Computed values

aqueous conversion of [MnF2(OH)(H2O)3]⁻ (octahedral, sextet) to [MnF2(OH)(H2O)]⁻ (tetrahedral, sextet), balanced by liquid water | ωB97M-V/SMD//B3LYP-D4 with 12 explicit outer waters and a learned potential's vibrations (remark: not checked against measurements; unsure by about 10 kJ/mol) | Gibbs energy change under standard-state conditions at 25 °C: 8.0 kJ mol⁻¹
the aqueous conversion of [Zr(C2H3O2)(OH)3(H2O)2] (octahedral, singlet, ligand bound by 1 carboxyl O) to [Zr(C2H3O2)(OH)3(H2O)2] (pentagonal bipyramidal, singlet, ligand bound by 2 carboxyl O), ligand, in any protonation state: acetate | ωB97M-V/SMD//B3LYP-D4 with 12 explicit outer waters and a learned potential's vibrations (remark: not checked against measurements; unsure by about 10 kJ/mol) | Gibbs energy change under standard-state conditions at 25 °C: 14.0 kJ mol⁻¹
aqueous conversion of [Ru(OH)4(H2O)2] (octahedral, triplet) to [Ru(OH)4(H2O)] (trigonal bipyramidal, singlet), balanced by liquid water | r2SCAN-D4/SMD//B3LYP-D4 with no outer waters (remark: not checked against measurements) | Gibbs energy change under standard-state conditions at 25 °C: 13.5 kJ mol⁻¹
octahedral-to-trigonal-bipyramidal coordination change from singlet [Ca(NH3)(OH)(H2O)4]⁺ to singlet [Ca(NH3)(OH)(H2O)3]⁺ in water, balanced by liquid water | PBE0-D3(BJ)/SMD//B3LYP-D4 with no outer waters (remark: not checked against measurements) | Gibbs energy change under standard-state conditions at 25 °C: 13.3 kJ mol⁻¹
aqueous conversion of [Zn(C2H3O3)(H2O)4]⁺ (octahedral, singlet, ligand bound by 1 alcohol OH and 1 carboxyl O, protonated at coordinated alcohol O) to [Zn(C2H3O3)(H2O)5]⁺ (octahedral, singlet, ligand bound by 1 carboxyl O, protonated at alcohol O), balanced by liquid water; ligand, in any protonation state: glycolate | ωB97M-V/SMD//B3LYP-D4 with no outer waters (remark: not checked against measurements) | Gibbs energy change under standard-state conditions at 25 °C: 4.4 kJ mol⁻¹
aqueous conversion of [Fe(CH3S)(H2O)5]²⁺ (octahedral, sextet, ligand bound by 1 thiol S) to [Fe(CH3S)(H2O)4]²⁺ (square pyramidal, sextet, ligand bound by 1 thiol S), balanced by liquid water; ligand, in any protonation state: methanethiolate | r2SCAN-D4/SMD//B3LYP-D4 with no outer waters (remark: not checked against measurements; a ligand is largely a radical, so the oxidation state is only formal) | Gibbs energy change under standard-state conditions at 25 °C: 21.1 kJ mol⁻¹
aqueous conversion of [In(C2HO4)(H2O)6]²⁺ (pentagonal bipyramidal, singlet, ligand bound by 1 carboxyl O, protonated at carboxyl O) to [In(C2HO4)(H2O)5]²⁺ (octahedral, singlet, ligand bound by 1 carboxyl O, protonated at carboxyl O), balanced by liquid water; ligand, in any protonation state: oxalate | r2SCAN-D4/SMD//B3LYP-D4 with no outer waters (remark: not checked against measurements) | Gibbs energy change under standard-state conditions at 25 °C: -14.3 kJ mol⁻¹
aqueous conversion of [Cu(C2H5O7P2)(H2O)4]⁻ (distorted square pyramidal, doublet, ligand bound by 1 phosphoryl O, protonated at alcohol O and phosphoryl O) to [Cu(C2H5O7P2)(H2O)3]⁻ (trigonal bipyramidal, doublet, ligand bound by 2 phosphoryl O, protonated at alcohol O and phosphoryl O), balanced by liquid water; ligand, in any protonation state: 1-hydroxyethane-1,1-diphosphonate | r2SCAN-D4/SMD//B3LYP-D4 with no outer waters (remark: not checked against measurements) | Gibbs energy change under standard-state conditions at 25 °C: -9.1 kJ mol⁻¹
aqueous conversion of [Fe(C2H8N2)(OH)(H2O)3]²⁺ (octahedral, sextet, ligand bound by 2 amine N) to [Fe(C2H9N2)(OH)2(H2O)3]²⁺ (octahedral, sextet, ligand bound by 1 amine N, protonated at amine N), balanced by liquid water; ligand, in any protonation state: ethylenediamine | ωB97M-V/SMD//B3LYP-D4 with 12 explicit outer waters and a learned potential's vibrations (remark: not checked against measurements; unsure by about 10 kJ/mol) | Gibbs energy change under standard-state conditions at 25 °C: 21.0 kJ mol⁻¹
the aqueous conversion of [Al(HO2)2(H2O)4]⁺ (octahedral, singlet, ligand bound by 2 O, protonated at O ×2) to [Al(HO2)2(H2O)3]⁺ (trigonal bipyramidal, singlet, ligand bound by 2 O, protonated at O ×2), balanced by liquid water; ligand, in any protonation state: peroxide | r2SCAN-D4/SMD//B3LYP-D4 with no outer waters (remark: not checked against measurements) | Gibbs energy change under standard-state conditions at 25 °C: 18.2 kJ mol⁻¹
the aqueous conversion of [Ni(C2HO4)(H2O)5]⁺ (octahedral, triplet, ligand bound by 1 carboxyl O, protonated at carboxyl O) to [Ni(C2HO4)(H2O)4]⁺ (octahedral, triplet, ligand bound by 2 carboxyl O, protonated at carboxyl O), balanced by liquid water; ligand, in any protonation state: oxalate | PBE0-D3(BJ)/SMD//B3LYP-D4 with no outer waters (remark: not checked against measurements) | Gibbs energy change under standard-state conditions at 25 °C: -0.9 kJ mol⁻¹
aqueous conversion of [Hf(C4H4O6)(H2O)6]²⁺ (square antiprismatic, singlet, ligand bound by 1 alcohol O and 1 carboxyl O, protonated at alcohol O and carboxyl O) to [Hf(C4H4O6)(H2O)5]²⁺ (dodecahedral, singlet, ligand bound by 1 alcohol OH and 2 carboxyl O, protonated at alcohol O and coordinated alcohol O), balanced by liquid water; ligand, in any protonation state: L-tartrate | r2SCAN-D4/SMD//B3LYP-D4 with no outer waters (remark: not checked against measurements) | Gibbs energy change under standard-state conditions at 25 °C: 5.0 kJ mol⁻¹
aqueous conversion of [Hf(C6H4O2)(OH)3(H2O)]⁻ (octahedral, singlet, ligand bound by 2 phenolic O) to [Hf(C6H4O2)(OH)3(H2O)2]⁻ (pentagonal bipyramidal, singlet, ligand bound by 2 phenolic O), balanced by liquid water; ligand, in any protonation state: catecholate | ωB97M-V/SMD//B3LYP-D4 with 12 explicit outer waters and a learned potential's vibrations (remark: not checked against measurements; unsure by about 10 kJ/mol) | Gibbs energy change under standard-state conditions at 25 °C: 5.0 kJ mol⁻¹
the aqueous conversion of [Cu(C3H6NO2)(H2O)4]⁺ (octahedral, doublet, ligand bound by 1 amine N and 1 carboxyl O) to [Cu(C3H6NO2)(H2O)3]⁺ (square pyramidal, doublet, ligand bound by 1 amine N and 1 carboxyl O), balanced by liquid water; ligand, in any protonation state: β-alaninate | LC-ωPBE-D3(BJ)/SMD//B3LYP-D4 with no outer waters (remark: not checked against measurements) | Gibbs energy change under standard-state conditions at 25 °C: -5.3 kJ mol⁻¹
the aqueous conversion of [Pb(OH)2(H2O)2] (distorted seesaw, singlet) to [Pb(OH)2] (bent, singlet), balanced by liquid water | PBE0-D3(BJ)/SMD//B3LYP-D4 with no outer waters (remark: not checked against measurements) | Gibbs energy change under standard-state conditions at 25 °C: -7.8 kJ mol⁻¹
aqueous conversion of [TaO(H3SiO4)(OH)3(H2O)]⁻ (distorted octahedral, singlet, ligand bound by 1 O, protonated at O ×3) to [Ta(H3SiO4)(OH)5]⁻ (octahedral, singlet, ligand bound by 1 O, protonated at O ×3), balanced by liquid water; ligand, in any protonation state: silicate | LC-ωPBE-D3(BJ)/SMD//B3LYP-D4 with no outer waters (remark: not checked against measurements) | Gibbs energy change under standard-state conditions at 25 °C: -7.5 kJ mol⁻¹
aqueous conversion of [Cu(CH2N5)2(H2O)3] (square pyramidal, doublet, ligand bound by 2 ring N) to [Cu(CH2N5)2(H2O)2] (square planar, doublet, ligand bound by 2 ring N), balanced by liquid water; ligand, in any protonation state: 5-aminotetrazolate | PBE0-D3(BJ)/SMD//B3LYP-D4 with no outer waters (remark: not checked against measurements) | Gibbs energy change under standard-state conditions at 25 °C: 5.2 kJ mol⁻¹
aqueous conversion of [Fe(C2H4NO2)(OH)(H2O)3]⁺ (octahedral, sextet, ligand bound by 1 amine N and 1 carboxyl O) to [Fe(C2H4NO2)(OH)(H2O)2]⁺ (square pyramidal, sextet, ligand bound by 1 amine N and 1 carboxyl O), balanced by liquid water; ligand, in any protonation state: glycinate | LC-ωPBE-D3(BJ)/SMD//B3LYP-D4 with no outer waters (remark: not checked against measurements) | Gibbs energy change under standard-state conditions at 25 °C: 9.6 kJ mol⁻¹
aqueous conversion of [NbO(HPO4)(OH)2(H2O)]⁻ (distorted octahedral, singlet, ligand bound by 2 phosphoryl O, protonated at phosphoryl O) to [NbO(HPO4)(OH)2]⁻ (square pyramidal, singlet, ligand bound by 2 phosphoryl O, protonated at phosphoryl O), balanced by liquid water; ligand, in any protonation state: phosphate | LC-ωPBE-D3(BJ)/SMD//B3LYP-D4 with no outer waters (remark: not checked against measurements) | Gibbs energy change under standard-state conditions at 25 °C: -0.4 kJ mol⁻¹
aqueous conversion of [Co(NH3)(H2O)5]²⁺ (octahedral, quartet) to [Co(NH3)(H2O)4]²⁺ (trigonal bipyramidal, quartet), balanced by liquid water | LC-ωPBE-D3(BJ)/SMD//B3LYP-D4 with no outer waters (remark: not checked against measurements) | Gibbs energy change under standard-state conditions at 25 °C: 13.1 kJ mol⁻¹
aqueous conversion of [TiF2(H2O)4]²⁺ (octahedral, singlet) to [TiF2(H2O)5]²⁺ (pentagonal bipyramidal, singlet), balanced by liquid water | ωB97M-V/SMD//B3LYP-D4 with no outer waters (remark: not checked against measurements) | Gibbs energy change under standard-state conditions at 25 °C: 24.7 kJ mol⁻¹
the aqueous conversion of [Cu(CHN4)(H2O)2] (T-shaped, singlet, ligand bound by 1 ring N) to [Cu(CHN4)(H2O)] (linear, singlet, ligand bound by 1 ring N), balanced by liquid water; ligand, in any protonation state: tetrazolate | LC-ωPBE-D3(BJ)/SMD//B3LYP-D4 with no outer waters (remark: not checked against measurements; a structure keeps a stray imaginary mode) | Gibbs energy change under standard-state conditions at 25 °C: -8.5 kJ mol⁻¹
aqueous conversion of [Hf(HPO4)(OH)2(H2O)3] (pentagonal bipyramidal, singlet, ligand bound by 2 phosphoryl O, protonated at phosphoryl O) to [Hf(HPO4)(OH)2(H2O)3] (octahedral, singlet, ligand bound by 1 phosphoryl O, protonated at phosphoryl O), ligand, in any protonation state: phosphate | ωB97M-V/SMD//B3LYP-D4 with no outer waters (remark: not checked against measurements) | Gibbs energy change under standard-state conditions at 25 °C: 9.4 kJ mol⁻¹
aqueous conversion of [Mn(HO2)2(H2O)4] (octahedral, sextet, ligand bound by 2 O, protonated at O ×2) to [Mn(HO2)(H2O2)(OH)(H2O)2] (trigonal bipyramidal, sextet, ligand bound by 1 O and 1 OH, protonated at O ×2 and coordinated O), balanced by liquid water; ligand, in any protonation state: peroxide | LC-ωPBE-D3(BJ)/SMD//B3LYP-D4 with no outer waters (remark: not checked against measurements) | Gibbs energy change under standard-state conditions at 25 °C: -3.5 kJ mol⁻¹